Computed values

compound; symmetry; case; theory; remark; A_iso(²⁹Si) [MHz]; ²⁹Si anisotropic hyperfine parameter b (with A∥ = a + 2b) [MHz]
α-quartz SiO2; P3221; N on O's site next to interstitial Cu, charge +2, spin 1, about C1 symmetry, nucleus: Si with 3 O at 1.57 to 1.64 Å and 1 N at 1.77 Å, 1.77 Å from the atom with the most spin, mean of 2 alike; DD-PBE0 on HSE06 geometries; the isotropic part lacks core polarization; 17.4; -0.49
c-Si; -; S_{Si}–O_{i} complex, charge +1, spin 1/2, about C1 symmetry, nucleus: Si with 4 Si at 2.35 to 2.36 Å, 3.65 Å from the atom with the most spin; DD-PBE0 on HSE06 geometries; the isotropic part lacks core polarization; -29.6; -2.16
beta-Si3N4; -; Ti_{Si}–v_{N} complex, charge -2, spin 1/2, on the N site with 3 Si at a mean 1.74 Å, about Cs symmetry, nucleus: Si with 4 N at 1.67 to 1.76 Å, 3.2 Å from the atom with the most spin, mean of 2 alike; r²SCAN on HSE06 geometries; the isotropic part lacks core polarization; -5.56; -0.47
4H-SiC; P63mc; interstitial C, 4H polytype, charge -1, spin 1/2, about Cs symmetry, nucleus: Si with 4 C at 1.78 to 1.90 Å, 1.78 Å from the atom with the most spin, the higher in isotropic coupling's size of 2 such; DD-PBE0 on HSE06 geometries; the isotropic part lacks core polarization; 31.5; 0.65
Si2N2O; Cmc21; vacancy of O next to a vacancy of Si, charge -1, spin 1/2, about C1 symmetry, nucleus: Si with 1 O at 1.63 Å and 3 N at 1.69 to 1.76 Å, 1.69 Å from the atom with the most spin; r²SCAN on HSE06 geometries; the isotropic part lacks core polarization; 32.5; -2.03
zinc-blende SiGe; F-43m; B on Ge's site next to interstitial H, an ordered alloy, charge -1, spin 1/2, about C3v symmetry, nucleus: Si with 4 Ge at 2.40 Å, 8.09 Å from the atom with the most spin, mean of 3 alike; DD-PBE0 on HSE06 geometries; "this charge is never the stable one; probably depends on the cell's size; the isotropic part lacks core polarization"; -18.7; -0.67